{"compound": "Sr₁₆PaRuTa₆O₂₄N₈", "space_group": "No. 1", "method": "r²SCAN", "ΔEf [eV/atom]": -2.7}
{"compound": "Cd3TeSe2", "space_group": "P3m1", "method": "r2SCAN+rVV10", "ΔEf [eV/atom]": -0.6}
{"compound": "Li₄Ba₆Sr₆Ag₂Sc₆Hf₃O₂₄Te₆", "space_group": "No. 71", "method": "r²SCAN", "ΔEf [eV/atom]": -3.0}
{"compound": "Rb2Ba4Ti2O9", "space_group": "I4/m", "method": "r²SCAN", "ΔEf [eV/atom]": -2.9}
{"compound": "Cs₆Rb₈Si₄Te₃F₂₄", "space_group": "No. 166", "method": "r²SCAN", "ΔEf [eV/atom]": -3.0}
{"compound": "CsTaN₂", "space_group": "No. 122", "method": "HSEsol", "ΔEf [eV/atom]": -1.0}
{"compound": "hexagonal WSi₂", "space_group": "No. 181", "system": "spin-paired calculation", "measured": "WSi2 (C11 tetragonal, I4/mmm): formation enthalpy = -22 kcal/mol", "method": "r²SCAN", "ΔEf [eV/atom]": -0.2}
{"compound": "CaCd₁₁Zn₁₁BeO₂₄", "space_group": "No. 1", "method": "B3LYP", "ΔEf [eV/atom]": -1.5}
{"compound": "skutterudite Co₂Ge₃Te₃", "space_group": "No. 148", "method": "rev-vdW-DF2", "ΔEf [eV/atom]": -0.2}
{"compound": "Rb₂KInSb₂", "space_group": "No. 72", "method": "r²SCAN", "ΔEf [eV/atom]": -0.6}
{"compound": "Ca6MgCu22", "space_group": "R3m", "method": "r²SCAN", "ΔEf [eV/atom]": -0.1}
{"compound": "La₄Sc₄PSe₁₀Br", "space_group": "No. 1", "method": "r²SCAN", "ΔEf [eV/atom]": -2.1}
{"compound": "Li₂Ga₂C₃", "space_group": "No. 164", "method": "r2SCAN+rVV10", "ΔEf [eV/atom]": -0.2}
{"compound": "CaYAlTiO₆", "space_group": "No. 7", "method": "r²SCAN", "ΔEf [eV/atom]": -3.5}
{"compound": "AgCu₆O₈", "space_group": "No. 31", "method": "r²SCAN", "ΔEf [eV/atom]": -0.6}
{"compound": "CaAg₆O₈", "space_group": "No. 200", "method": "r²SCAN", "ΔEf [eV/atom]": -0.6}
{"compound": "HgPt₁₇S₃₆", "space_group": "No. 164", "method": "HSE06+D3", "ΔEf [eV/atom]": -0.4}
{"compound": "RbScTe₂", "space_group": "No. 164", "method": "r2SCAN+rVV10", "ΔEf [eV/atom]": -1.5}
{"compound": "Mg5PtV12O36", "space_group": "P-1", "method": "r²SCAN", "ΔEf [eV/atom]": -2.5}
{"compound": "CsGaSiSe₄", "space_group": "No. 82", "method": "r2SCAN+rVV10", "ΔEf [eV/atom]": -0.9}
{"compound": "IrSi2", "space_group": "Cmce", "method": "r²SCAN", "ΔEf [eV/atom]": -0.5}
{"compound": "Hg₃ScHf₅N₅", "space_group": "No. 156", "method": "r²SCAN", "ΔEf [eV/atom]": -1.4}
{"compound": "NaBi₂FeO₆", "space_group": "No. 146", "method": "r2SCAN+U+rVV10", "ΔEf [eV/atom]": -1.4}
{"compound": "V₂Tc", "space_group": "No. 164", "method": "r²SCAN", "ΔEf [eV/atom]": -0.4}
{"compound": "BaThNb₄Si₄C₂", "space_group": "No. 123", "method": "r²SCAN", "ΔEf [eV/atom]": -0.6}
{"compound": "Hf₇Ti₂Ge₂N₈", "space_group": "No. 187", "method": "r²SCAN", "ΔEf [eV/atom]": -1.6}
{"compound": "Sr₂Ca₃As₃", "space_group": "No. 193", "method": "r2SCAN+rVV10", "ΔEf [eV/atom]": -1.3}
{"compound": "CaPbMgTe₃", "space_group": "No. 156", "method": "r2SCAN+rVV10", "ΔEf [eV/atom]": -1.1}
{"compound": "NiPtBe₂", "space_group": "No. 123", "method": "r²SCAN", "ΔEf [eV/atom]": -0.6}
{"compound": "BeB6C", "space_group": "C2/m", "method": "r²SCAN", "ΔEf [eV/atom]": -0.2}
{"compound": "Ac3SnS2", "space_group": "Pmma", "method": "r²SCAN", "ΔEf [eV/atom]": -1.8}
{"compound": "LiBaGa₂AlN₄", "space_group": "No. 87", "method": "r2SCAN+rVV10", "ΔEf [eV/atom]": -0.9}